DFT results

* 2H-CuYO2, (10-10) facet, top layer CuO2, then 2 Y, from the bulk band edges: DFT-r2SCAN ionization potential 5.10 eV
* ZnCdMg30O32 (P4/mmm, No. 123), (001) facet, top layer Mg7CdO8, then Mg8O7, from the bulk band edges: DFT-HSE06 ionization potential 5.28 eV
* KIn3Cr2O8(OH)6 (R-3m), (01-12) surface, ending in 2 O over 2 H, KIn, 2 H, 2 O, O, 2 O, O and CrH, from the bulk band edges: DFT-r2SCAN ionization potential 7.79 eV
* Sn9TiO20 (C2/m, No. 12), (11-1) facet, top layer 5 O, then 5 Sn, from the bulk band edges: DFT-r2SCAN ionization potential 8.36 eV
* Ga4CdAs4Se (R3m, No. 160), (11-20) facet, top layer Ga4CdAs4Se, then Ga4CdAs4Se, from the bulk band edges: DFT-r2SCAN ionization potential 5.19 eV
* MnSmCsSe3 (Cmcm, No. 63), (021) facet, top layer half a plane of Sm, then Se, from the bulk band edges: r2SCAN+rVV10 (remark: 4f levels left out) ionization potential 4.10 eV
* Ruddlesden-Popper SrLa2Al2O7 (I4/mmm), (101) surface, ending in AlO over O, from the bulk band edges: DFT-HSE06 ionization potential 6.69 eV
* CoNbO4 (C2/m), (001) surface, ending in 2 O over Co, from the bulk band edges: r2SCAN+U ionization potential 7.31 eV
* post-titanite CaGe2O5, (201) facet, top layer O, then O and CaGe2O2, from the bulk band edges: DFT-r2SCAN ionization potential 7.04 eV
* Ba9La2S12 (C2/m), (110) surface, ending in S over Ba, S, Ba, S and Ba, from the bulk band edges: r2SCAN+rVV10 ionization potential 4.86 eV
* SbO5P (C2/c, No. 15), (110) facet, top layer O, then P, from the bulk band edges: DFT-HSE06 ionization potential 12.21 eV
* CdHgMg2Se4 (I-42m, No. 121), (110) facet, top layer Mg2Se2, then HgCdSe2, from the bulk band edges: r2SCAN+rVV10 ionization potential 5.97 eV
* RuPS (P2_1/c, No. 14), (100) facet, top layer S, then Ru, from the bulk band edges: DFT-HSE06 ionization potential 5.99 eV
* SnHfO4 (Cmmm, No. 65), (010) facet, top layer O, then HfSnO2, from the bulk band edges: DFT-HSE06 ionization potential 9.14 eV
* TaAgK2S4 (Fddd, No. 70), (011) facet, top layer K, then S, from the bulk band edges: r2SCAN+rVV10 ionization potential 4.52 eV
* C16H14CaN2O4 (C2/c, No. 15), (010) facet, top layer 2 O, then 2 H and 2 H, from the bulk band edges: r2SCAN+rVV10 ionization potential 6.54 eV
* InRbP2O7 (P2_1/c, No. 14), (001) facet, top layer half a plane of O, then O, from the bulk band edges: DFT-HSE06 ionization potential 8.45 eV
* Cu4Gd4Rb2S9 (C2/m, No. 12), (001) facet, top layer RbCuS, then S, from the bulk band edges: DFT-r2SCAN ionization potential 4.04 eV
* IrCa3O6 (P2_1/c, No. 14), (010) facet, top layer O, then O, from the bulk band edges: DFT-r2SCAN ionization potential 5.72 eV
* trigonal Ge4Sb2Te7, (0001) facet, top layer Te, then Sb, from the bulk band edges: DFT-HSE06 ionization potential 4.49 eV
* half-Heusler SnPtTh, (111) facet, top layer Th, then Pt, from the bulk band edges: DFT-HSE06 ionization potential 2.80 eV
* RuTaAs (F-43m, No. 216), (111) facet, top layer Ta, then Ru, from the bulk band edges: DFT-HSE06 ionization potential 4.28 eV
* BaPtP2O8 (C2/m, No. 12), (001) facet, top layer half a plane of Ba, then O, from the bulk band edges: DFT-r2SCAN ionization potential 3.23 eV
* MoAl2O6 (P4_2/mnm, No. 136), (100) facet, top layer 3 O, then Al2Mo, from the bulk band edges: DFT-r2SCAN ionization potential 8.17 eV